Relaxed structures from a DFT study of Si on Hf's site near the interface of amorphous HfO2 on amorphous In3GaZn2O8

They can include metastable forms and reference structures, such as a clean host or a free molecule. Learned potentials proposed many of the starting structures, and made any amorphous part.

A periodic cell (Ga10Hf39In30O160SiZn20, charge +3, net moment 1 μB), relaxed in r2SCAN:
260
Lattice="11 0 0 0 11 0 0 0 26.6804" pbc="T T T"
O 4.367 5.711 0.322
In 1.742 9.24 0.297
O 5.096 10.971 0.504
Ga 0.838 4.067 0.746
O 3.497 8.237 0.716
O 10.502 5.365 0.887
In 9.624 1.815 0.955
Zn 5.07 1.845 1.075
O 0.429 7.747 1.116
O 7 5.275 1.418
Zn 6.911 7.369 1.439
O 7.439 9.642 1.482
O 8.864 7.321 1.554
In 9.63 9.369 1.801
O 0.571 2.598 1.903
O 0.712 10.173 1.929
In 1.852 0.933 2.049
O 1.941 5.025 1.993
In 4.859 9.484 1.969
In 3.666 6.473 2.102
Zn 7.231 0.38 2.319
In 8.883 5.248 2.319
O 3.561 2.137 2.397
Ga 0.748 6.439 2.417
O 9.247 0.385 2.478
O 6.409 2.236 2.507
Zn 5.93 4.093 2.466
O 9.131 3.182 2.742
O 5.388 7.584 2.76
O 3.131 10.382 2.952
Zn 3.02 3.766 3.298
O 2.137 7.307 3.309
O 4.59 4.992 3.473
O 5.786 10.671 3.552
O 10.514 5.882 3.659
Zn 4.273 0.86 3.794
In 1.569 9.211 3.763
Zn 7.756 2.408 3.942
O 10.285 9.057 3.899
In 10.967 3.393 3.957
O 0.688 1.27 4.231
O 7.891 5.614 4.213
In 9.961 0.101 4.515
In 5.76 6.562 4.653
In 9.242 7.352 4.673
O 1.842 3.853 4.814
O 8.014 0.659 4.919
O 7.279 8.061 4.903
In 6.636 9.911 5.331
O 3.489 1.347 5.433
O 7.041 3.072 5.635
O 9.773 3.642 5.632
O 3.854 6.879 5.746
Ga 8.067 4.634 5.819
O 1.871 9.183 5.831
In 1.533 1.325 6.195
In 2.584 5.245 6.178
O 6.293 5.458 6.329
O 4.745 9.689 6.385
O 10.706 0.077 6.518
O 9.886 7.969 6.547
Ga 3.387 8.421 6.614
Ga 4.229 0.414 6.839
Zn 5.462 3.566 6.786
In 7.623 1.421 6.91
Zn 0.304 9.202 6.971
O 7.487 10.35 7.191
O 5.555 1.556 7.36
O 3.773 4.158 7.443
O 8.778 5.341 7.417
O 0.982 5.544 7.424
In 10.525 4.007 7.644
O 2.709 0.397 7.859
O 0.812 2.313 7.934
Ga 9.104 7.089 7.911
O 9.049 2.312 8.079
Zn 6.426 6.039 8.118
O 2.928 8.09 8.43
In 10.311 0.59 8.551
O 6.316 4.044 8.749
O 7.51 7.58 8.742
Zn 1.365 6.685 8.944
O 0.514 9.764 8.886
In 7.008 9.698 9.066
Zn 5.379 1.339 9.34
O 10.369 7.013 9.258
Zn 2.089 2.057 9.359
In 4.312 4.474 9.455
In 2.632 9.966 9.453
O 4.915 10.413 9.584
O 7.236 1.119 9.673
In 7.972 3.313 9.708
O 5.289 6.417 9.717
O 9.059 10.013 9.726
O 9.977 4.242 9.792
O 3.97 2.477 9.871
O 2.639 5.626 10.164
Ga 10.493 8.772 10.244
O 10.38 1.203 10.534
In 3.675 7.378 10.622
O 2.275 0.536 10.762
Ga 9.734 5.903 10.758
O 1.246 7.904 10.758
In 6.922 7.081 11.019
In 8.467 0.503 11.221
O 1.599 2.994 11.199
O 7.924 5.267 11.153
O 6.624 9.147 11.161
O 9.12 7.651 11.29
O 3.481 9.189 11.541
Ga 5.097 10.17 11.533
In 10.54 3.057 11.573
O 8.407 2.636 11.723
Zn 0.685 0.366 11.786
In 3.561 1.965 11.889
In 2.018 4.843 12.049
O 10.867 5.251 12.142
O 10.76 9.688 12.133
O 5.457 0.953 12.238
O 4.004 4.059 12.155
O 5.09 6.827 12.403
Zn 7.867 4.152 12.809
In 1.22 8.256 12.807
In 9.043 8.694 13.077
O 8.156 10.703 13.131
O 10.797 1.574 13.198
Ga 4.86 5.208 13.247
O 2.227 6.479 13.439
O 2.685 1.033 13.59
O 5.135 9.935 13.612
O 7.437 7.654 13.8
Zn 5.582 8.086 13.827
O 6.369 4.408 13.9
O 10.536 7.43 13.911
O 1.24 3.884 13.982
O 9.406 4.075 14.006
Hf 6.325 0.505 14.188
Hf 10.935 5.48 14.324
Zn 3.348 10.292 14.324
Zn 9.647 0.577 14.383
Hf 1.296 1.972 14.598
O 2.072 8.823 14.709
O 4.155 5.308 15.015
O 5.263 2.019 15.162
O 8.052 0.789 15.371
Zn 7.704 6.796 15.425
Hf 2.959 6.986 15.368
O 0.352 0.226 15.453
O 9.188 5.55 15.594
O 4.756 8.007 15.623
Hf 5.662 4.023 15.812
O 1.198 6.06 15.959
O 5.812 10.744 16.065
O 2.422 2.34 16.226
O 7.635 3.188 16.295
O 10.461 3.516 16.334
O 3.05 10.73 16.253
Si 8.878 4.209 16.528
O 6.566 5.639 16.547
Hf 1.251 9.87 16.643
Hf 4.339 1.163 16.845
O 7.607 8.054 16.957
Hf 5.748 8.977 17.12
Hf 7.869 1.016 17.333
O 2.52 7.877 17.343
O 10.753 8.307 17.323
O 4.471 3.488 17.39
O 0.217 4.078 17.477
O 9.521 10.737 17.616
Hf 2.221 3.293 17.93
Hf 0.857 6.678 17.881
O 8.744 4.808 18.016
O 5.998 1.389 18.192
O 9.213 2.09 18.349
Hf 9 8.871 18.306
Hf 6.97 6.139 18.444
O 5.349 7.473 18.479
O 4.514 9.981 18.471
O 7.235 10.125 18.458
O 1.283 10.7 18.459
O 3.412 1.785 18.663
O 2.146 5.149 18.746
O 0.94 2.181 19.105
Hf 10.496 0.588 19.261
Hf 10.095 3.691 19.425
O 6.02 4.79 19.364
Hf 3.641 8.217 19.44
Hf 5.265 2.979 19.491
O 10.715 5.872 19.476
O 8.37 7.25 19.467
O 1.505 7.716 19.714
O 10.038 9.517 19.946
Hf 5.939 10.723 20.036
Hf 2.51 0.683 20.133
O 6.857 2.398 20.496
O 8.657 4.526 20.562
O 3.634 6.589 20.649
O 4.549 1.05 20.72
O 9.859 1.994 20.722
Hf 1.541 5.754 20.717
O 2.71 9.719 20.73
O 5.08 9.074 20.883
O 0.634 0.193 21.018
O 4.269 3.694 21.122
O 0.461 4.018 21.054
Hf 9.313 6.332 21.131
Hf 0.685 9.092 21.226
O 7.365 10.618 21.366
O 2.307 1.937 21.73
O 0.125 6.979 21.852
Hf 7.569 3.468 21.986
Hf 0.318 2.143 22.146
O 8.07 7.59 22.085
Hf 4.431 5.497 22.232
O 6.441 5.17 22.362
O 2.287 5.634 22.567
Hf 3.919 9.132 22.63
Hf 4.177 2.156 22.677
Hf 8.221 9.507 22.686
O 1.979 8.563 22.811
O 10.244 9.387 22.786
O 8.89 5.285 22.987
O 4.192 0.04 23.108
O 6.233 2.357 23.206
O 4.829 7.356 23.241
O 8.959 2.583 23.267
O 4.075 4.052 23.622
O 0.612 0.67 23.735
O 0.481 3.261 23.834
Hf 7.29 6.552 23.794
Hf 1.386 6.876 23.875
O 8.638 10.898 24.242
O 7.282 8.612 24.261
O 3.244 1.845 24.571
Hf 9.745 4.207 24.561
Hf 7.548 1.682 24.668
Hf 10.523 10.235 24.718
O 3.792 9.18 24.836
O 6.148 0.177 24.903
O 10.963 5.899 24.895
O 5.789 5.786 24.988
O 2.833 6.297 25.063
O 0.614 8.494 25.244
Hf 4.141 0.11 25.272
Hf 1.195 1.874 25.298
O 8.47 6.195 25.423
O 8.041 3.5 25.451
Hf 3.869 4.284 25.603
Hf 4.527 7.363 25.607
Hf 7.289 9.885 26.093
O 10.863 0.535 26.218
O 10.599 3.091 26.187
O 9.298 9.126 26.206
O 5.303 3.113 26.338
O 2.174 3.499 26.288
Zn 6.754 4.641 26.307
Hf 10.049 7.099 26.358
O 2.402 0.29 26.505
O 7.949 0.948 26.617
O 6.071 8.268 26.567

A periodic cell (Ga10Hf39In30O160SiZn20, charge +2), relaxed in r2SCAN:
260
Lattice="11 0 0 0 11 0 0 0 26.6804" pbc="T T T"
O 4.399 5.722 0.314
In 1.758 9.218 0.281
O 5.124 10.969 0.479
Ga 0.842 4.059 0.733
O 3.525 8.242 0.701
In 9.64 1.805 0.94
O 10.504 5.356 0.886
Zn 5.098 1.827 1.088
O 0.438 7.737 1.103
O 7.043 5.249 1.379
Zn 6.911 7.329 1.404
O 8.861 7.318 1.516
O 7.439 9.676 1.468
In 9.622 9.366 1.788
O 0.587 2.579 1.888
O 0.71 10.178 1.897
In 1.888 0.928 1.975
O 1.952 5.035 1.962
In 4.891 9.489 1.955
In 3.674 6.486 2.088
In 8.9 5.25 2.34
Zn 7.242 0.384 2.377
O 3.583 2.129 2.414
Zn 5.935 4.098 2.424
Ga 0.755 6.435 2.414
O 9.254 0.389 2.472
O 6.457 2.249 2.49
O 5.412 7.583 2.739
O 9.161 3.185 2.76
O 3.134 10.38 2.913
Zn 3.037 3.777 3.285
O 2.14 7.329 3.284
O 4.612 5.002 3.442
O 5.769 10.679 3.565
O 10.506 5.928 3.658
In 1.544 9.231 3.718
Zn 4.221 0.828 3.843
O 10.258 9.065 3.885
Zn 7.758 2.454 3.965
In 10.987 3.357 3.99
O 7.884 5.621 4.23
O 0.676 1.261 4.269
In 9.937 0.103 4.52
In 5.751 6.572 4.658
In 9.232 7.365 4.694
O 1.849 3.942 4.767
O 7.992 0.682 4.923
O 7.269 8.084 4.901
In 6.619 9.928 5.355
O 3.464 1.311 5.494
O 9.765 3.649 5.642
O 7.021 3.102 5.663
O 3.817 6.912 5.696
O 1.831 9.297 5.778
Ga 8.059 4.655 5.854
In 1.509 1.153 6.244
In 2.563 5.271 6.205
O 6.285 5.504 6.36
O 4.731 9.698 6.39
O 10.634 0.033 6.534
O 9.878 7.935 6.581
Ga 3.331 8.461 6.559
Ga 4.231 0.411 6.92
In 7.61 1.452 6.929
Zn 5.456 3.601 6.869
Zn 0.3 9.171 7.002
O 7.466 10.381 7.217
O 5.544 1.585 7.404
O 3.77 4.238 7.496
O 8.778 5.311 7.458
O 0.965 5.532 7.466
In 10.533 3.976 7.67
O 2.704 0.322 7.929
O 0.801 2.25 7.94
Ga 9.104 7.048 7.955
O 9.034 2.328 8.11
Zn 6.304 6.069 8.165
O 2.771 8.108 8.296
In 10.272 0.582 8.574
O 6.263 4.097 8.81
O 7.483 7.569 8.751
O 0.454 9.769 8.898
Zn 1.4 6.727 8.965
In 6.986 9.698 9.088
O 10.354 7.015 9.322
Zn 5.378 1.373 9.402
Zn 2.095 1.954 9.358
In 4.23 4.499 9.546
In 2.592 9.829 9.538
O 4.96 10.43 9.582
O 7.237 1.235 9.74
In 7.949 3.376 9.767
O 9.996 4.245 9.816
O 5.19 6.466 9.812
O 9.009 10.02 9.768
O 3.934 2.473 9.898
O 2.564 5.684 10.254
Ga 10.454 8.789 10.281
O 10.378 1.171 10.56
O 2.266 0.48 10.789
Ga 9.731 5.886 10.819
O 1.223 8.037 10.794
In 6.936 7.089 10.948
O 7.914 5.268 11.126
In 3.687 7.228 11.121
O 1.597 2.995 11.197
O 6.628 9.142 11.204
In 8.46 0.559 11.257
O 9.106 7.639 11.373
Ga 5.113 10.184 11.527
In 10.549 3.025 11.559
O 3.529 9.199 11.556
O 8.443 2.719 11.827
Zn 0.702 0.359 11.863
In 3.492 1.979 11.936
O 3.974 4.121 12.096
In 1.943 4.833 12.132
O 5.399 0.951 12.249
O 10.713 9.703 12.243
O 10.77 5.185 12.262
O 5.379 6.78 12.548
Zn 7.923 4.261 12.905
In 1.161 8.235 12.872
O 8.112 10.754 13.115
O 10.794 1.562 13.203
O 2.616 6.655 13.174
In 9.059 8.683 13.165
Ga 4.889 5.139 13.277
O 2.55 1.121 13.64
O 5.118 9.951 13.69
O 6.27 4.096 13.847
Zn 5.721 8.124 13.929
O 1.228 3.956 13.99
O 10.599 7.363 14.006
Hf 6.326 0.496 14.174
O 8.791 5.21 14.331
O 7.559 8.076 14.331
Zn 3.284 10.403 14.27
Zn 9.677 0.509 14.373
Hf 10.744 5.368 14.497
Hf 1.123 2.078 14.732
O 2.096 8.838 14.697
O 4.187 5.302 15.021
O 5.214 1.949 15.19
Hf 3.03 7.015 15.326
O 8.085 0.74 15.362
Zn 7.981 6.597 15.448
O 0.345 0.165 15.509
O 10.211 3.237 15.504
O 4.784 8.013 15.66
Hf 5.705 3.977 15.81
O 1.308 6.05 15.833
O 3.121 10.691 16.245
O 5.966 10.782 16.18
O 2.421 2.331 16.272
O 7.516 3.006 16.438
O 6.62 5.606 16.486
Si 9.096 3.373 16.648
Hf 1.319 9.782 16.638
O 9.794 5.964 16.743
Hf 4.294 1.167 16.87
O 7.584 7.985 17.062
Hf 5.764 8.975 17.134
Hf 7.71 0.844 17.279
O 2.513 7.867 17.302
O 10.825 8.353 17.337
O 4.505 3.485 17.392
O 9.046 4.896 17.442
O 0.468 4.221 17.684
O 9.434 10.787 17.73
Hf 0.811 6.476 17.774
O 9.329 2.341 17.945
Hf 2.267 3.396 17.945
O 5.949 1.321 18.258
Hf 9.057 8.8 18.29
Hf 6.903 6.225 18.361
O 5.306 7.44 18.479
O 4.497 9.95 18.491
O 7.218 10.05 18.503
O 1.337 10.67 18.467
O 3.435 1.82 18.7
O 2.39 5.313 18.799
O 0.996 2.155 19.105
Hf 10.585 0.531 19.244
O 6.147 4.737 19.273
Hf 10.378 3.718 19.383
O 8.417 7.16 19.415
Hf 3.581 8.216 19.395
Hf 5.289 2.975 19.466
O 10.766 5.858 19.515
O 1.503 7.726 19.725
O 10.064 9.479 19.952
Hf 2.552 0.69 20.138
Hf 5.959 10.718 20.057
O 6.903 2.365 20.441
O 8.744 4.471 20.406
O 9.893 1.969 20.559
O 4.569 1.058 20.746
Hf 1.63 5.809 20.699
O 2.738 9.712 20.736
O 3.674 6.697 20.751
O 5.124 9.08 20.893
O 0.654 0.172 21.017
O 0.575 3.989 21.042
O 4.315 3.714 21.108
Hf 9.349 6.277 21.084
Hf 0.719 9.057 21.221
O 7.404 10.634 21.375
O 2.32 1.921 21.748
Hf 7.637 3.463 21.885
O 0.15 6.954 21.868
O 8.107 7.56 22.041
Hf 0.307 2.107 22.112
Hf 4.472 5.49 22.247
O 6.488 5.16 22.303
O 2.328 5.607 22.57
Hf 3.96 9.103 22.601
Hf 8.262 9.471 22.647
Hf 4.207 2.147 22.661
O 2.015 8.536 22.811
O 10.28 9.361 22.785
O 8.927 5.231 22.908
O 4.21 0.017 23.097
O 6.286 2.348 23.135
O 9.037 2.544 23.155
O 4.909 7.346 23.264
O 4.124 4.035 23.629
O 0.622 0.658 23.71
O 0.512 3.24 23.797
Hf 7.31 6.54 23.752
Hf 1.409 6.852 23.855
O 7.329 8.596 24.233
O 8.671 10.873 24.205
Hf 9.781 4.198 24.51
Hf 7.596 1.653 24.576
O 3.267 1.828 24.559
Hf 10.547 10.216 24.703
O 3.821 9.164 24.825
O 6.175 0.18 24.871
O 10.999 5.868 24.894
O 5.83 5.763 24.974
O 2.87 6.287 25.049
Hf 4.166 0.093 25.249
O 0.627 8.471 25.235
Hf 1.215 1.871 25.265
O 8.055 3.485 25.335
O 8.514 6.17 25.356
Hf 3.885 4.288 25.606
Hf 4.567 7.355 25.586
Hf 7.314 9.899 26.075
O 10.892 0.534 26.193
O 10.608 3.091 26.159
O 9.316 9.125 26.198
O 2.186 3.491 26.276
Zn 6.794 4.595 26.27
Hf 10.062 7.082 26.345
O 5.307 3.129 26.375
O 2.425 0.274 26.489
O 7.993 0.958 26.55
O 6.109 8.266 26.543

A periodic cell (Ga10Hf39In30O160SiZn20, charge +2), relaxed in r2SCAN:
260
Lattice="11 0 0 0 11 0 0 0 26.6804" pbc="T T T"
O 4.316 5.727 0.305
In 1.715 9.246 0.264
O 5.058 10.996 0.498
Ga 0.828 4.074 0.745
O 3.472 8.254 0.705
O 10.491 5.378 0.885
In 9.611 1.824 0.958
Zn 5.065 1.866 1.077
O 0.402 7.766 1.106
O 6.987 5.293 1.432
Zn 6.895 7.385 1.43
O 7.407 9.647 1.474
O 8.845 7.331 1.551
In 9.608 9.374 1.794
O 0.573 2.598 1.908
O 0.696 10.197 1.903
In 1.872 0.944 1.996
O 1.93 5.044 1.981
In 4.854 9.504 1.961
In 3.656 6.493 2.102
Zn 7.214 0.397 2.304
In 8.876 5.258 2.332
O 3.566 2.151 2.412
Ga 0.73 6.453 2.405
O 9.227 0.39 2.481
O 6.421 2.259 2.507
Zn 5.927 4.105 2.481
O 9.136 3.191 2.761
O 5.375 7.604 2.758
O 3.123 10.404 2.934
Zn 3.02 3.791 3.287
O 2.116 7.336 3.287
O 4.591 5.016 3.472
O 5.778 10.695 3.555
O 10.498 5.916 3.656
In 1.54 9.241 3.721
Zn 4.243 0.859 3.826
O 10.264 9.072 3.894
Zn 7.747 2.427 3.968
In 10.986 3.373 3.982
O 7.886 5.617 4.239
O 0.688 1.26 4.261
In 9.946 0.11 4.52
In 5.763 6.578 4.667
In 9.238 7.365 4.688
O 1.852 3.921 4.79
O 8.009 0.683 4.949
O 7.281 8.089 4.891
In 6.64 9.939 5.339
O 3.495 1.334 5.487
O 9.784 3.631 5.645
O 7.05 3.092 5.681
O 3.834 6.908 5.699
O 1.858 9.298 5.783
Ga 8.085 4.646 5.853
In 1.54 1.158 6.228
In 2.606 5.25 6.203
O 6.314 5.506 6.37
O 4.754 9.699 6.373
O 10.666 0.035 6.535
O 9.907 7.921 6.577
Ga 3.357 8.46 6.556
Ga 4.268 0.416 6.895
Zn 5.498 3.593 6.872
In 7.657 1.439 6.956
Zn 0.32 9.168 6.988
O 7.487 10.361 7.22
O 5.585 1.575 7.406
O 3.821 4.234 7.506
O 8.818 5.291 7.457
O 1.014 5.503 7.47
In 10.568 3.96 7.666
O 2.755 0.323 7.921
O 0.849 2.243 7.94
Ga 9.171 7.017 7.958
O 9.088 2.316 8.131
Zn 6.367 6.067 8.171
O 2.839 8.092 8.309
In 10.339 0.575 8.583
O 6.337 4.101 8.835
O 7.562 7.531 8.784
O 0.524 9.751 8.889
Zn 1.467 6.702 8.954
In 7.056 9.649 9.089
Zn 2.163 1.949 9.338
O 10.439 6.979 9.306
Zn 5.434 1.323 9.392
In 4.303 4.494 9.547
In 2.674 9.829 9.527
O 5.031 10.39 9.603
O 7.294 1.228 9.742
In 7.998 3.36 9.806
O 10.031 4.241 9.83
O 5.26 6.456 9.824
O 9.082 10.009 9.762
O 4.011 2.466 9.876
Ga 10.533 8.756 10.245
O 2.63 5.666 10.264
O 10.447 1.151 10.576
O 2.33 0.48 10.761
O 1.279 8.005 10.813
Ga 9.806 5.872 10.852
In 7 7.04 10.999
In 3.734 7.233 11.1
O 1.671 2.975 11.199
O 6.724 9.105 11.207
In 8.515 0.536 11.251
O 8.011 5.251 11.287
O 9.213 7.643 11.331
In 10.618 3.016 11.556
O 3.586 9.194 11.562
Ga 5.202 10.139 11.556
O 8.513 2.668 11.837
Zn 0.778 0.35 11.856
In 3.603 1.953 11.896
O 4.046 4.096 12.131
In 2.014 4.809 12.133
O 5.49 0.928 12.243
O 10.809 5.143 12.308
O 10.808 9.713 12.278
O 5.381 6.789 12.537
In 1.188 8.2 12.888
Zn 8.092 4.145 13.036
In 9.105 8.729 13.084
O 8.191 10.714 13.12
O 10.858 1.614 13.236
O 2.62 6.613 13.239
Ga 4.982 5.141 13.278
O 2.694 1 13.563
O 5.251 9.891 13.647
O 6.386 4.132 13.834
O 1.353 3.92 13.99
O 10.587 7.301 14.005
Zn 5.833 8.066 13.972
O 7.68 7.736 14.091
Hf 6.399 0.501 14.189
Zn 3.421 10.286 14.279
Zn 9.721 0.588 14.411
Hf 1.344 1.986 14.642
Hf 10.948 5.355 14.593
O 9.147 4.363 14.748
O 2.127 8.824 14.694
O 4.357 5.371 15.055
O 5.316 1.993 15.165
O 8.11 0.82 15.325
Hf 3.104 7.03 15.337
O 0.427 0.251 15.482
Zn 8.46 6.969 15.588
O 4.832 8.061 15.65
Hf 5.808 3.931 15.794
O 1.436 6.037 15.911
O 2.686 2.294 16.115
O 5.936 10.789 16.125
O 3.148 10.696 16.23
O 0.383 3.546 16.271
O 7.202 5.458 16.308
O 9.892 5.899 16.431
O 7.571 3.055 16.483
Si 8.725 4.379 16.499
Hf 1.343 9.869 16.653
Hf 4.362 1.182 16.855
O 10.129 3.36 16.993
O 7.595 8.014 17.034
Hf 5.766 9.017 17.171
Hf 7.776 1.044 17.304
O 2.491 7.943 17.308
O 10.754 8.446 17.281
O 4.594 3.485 17.361
O 9.46 10.768 17.589
Hf 2.08 3.272 17.743
Hf 0.672 6.688 17.723
O 8.52 4.673 18.161
O 5.927 1.344 18.292
Hf 7.021 6.142 18.348
Hf 8.976 8.928 18.312
O 5.282 7.431 18.38
O 1.301 10.765 18.444
O 4.471 9.982 18.488
O 7.2 10.077 18.513
O 3.292 1.877 18.642
O 8.918 1.944 18.625
O 1.967 5.102 18.559
O 0.678 2.317 18.826
Hf 10.43 0.605 19.252
O 5.951 4.894 19.318
Hf 3.569 8.172 19.34
Hf 5.228 3.064 19.445
Hf 9.931 3.629 19.355
O 10.635 5.804 19.353
O 8.328 7.233 19.458
O 1.406 7.7 19.626
O 9.99 9.539 19.951
Hf 5.91 10.731 20.047
Hf 2.53 0.629 20.09
O 6.761 2.489 20.545
O 3.55 6.537 20.532
Hf 1.463 5.724 20.589
O 4.502 1.041 20.704
O 8.653 4.488 20.658
O 2.685 9.662 20.686
O 9.872 1.964 20.771
O 5.057 9.058 20.87
O 0.655 0.198 20.957
O 0.436 4 20.987
O 4.218 3.71 21.092
Hf 9.257 6.321 21.103
Hf 0.658 9.074 21.179
O 7.325 10.66 21.397
O 2.295 1.94 21.657
O 0.07 6.971 21.764
Hf 7.492 3.503 22.034
Hf 0.34 2.172 22.115
O 8.041 7.598 22.075
Hf 4.355 5.509 22.166
O 6.373 5.204 22.364
O 2.219 5.646 22.477
Hf 4.145 2.168 22.641
Hf 3.886 9.133 22.585
Hf 8.195 9.518 22.675
O 1.936 8.555 22.777
O 10.222 9.399 22.761
O 8.828 5.312 23.025
O 4.159 0.043 23.086
O 4.758 7.357 23.209
O 6.169 2.371 23.258
O 8.885 2.606 23.311
O 4.014 4.078 23.582
O 0.606 0.678 23.717
O 0.435 3.275 23.824
Hf 7.25 6.567 23.788
Hf 1.353 6.859 23.819
O 7.25 8.623 24.249
O 8.61 10.902 24.245
O 3.215 1.858 24.54
Hf 9.698 4.211 24.567
Hf 7.512 1.699 24.69
Hf 10.506 10.247 24.689
O 3.752 9.194 24.823
O 6.123 0.172 24.902
O 10.922 5.914 24.869
O 5.75 5.8 24.987
O 2.797 6.299 25.017
Hf 4.118 0.122 25.247
O 0.587 8.503 25.221
Hf 1.166 1.891 25.279
O 8.423 6.216 25.444
O 8.021 3.504 25.51
Hf 3.851 4.294 25.571
Hf 4.48 7.377 25.595
Hf 7.271 9.884 26.079
O 10.836 0.55 26.195
O 10.586 3.104 26.194
O 9.278 9.134 26.199
O 5.281 3.127 26.327
O 2.159 3.509 26.276
Zn 6.73 4.678 26.314
Hf 10.025 7.108 26.343
O 2.378 0.31 26.489
O 7.925 0.945 26.631
O 6.041 8.273 26.551
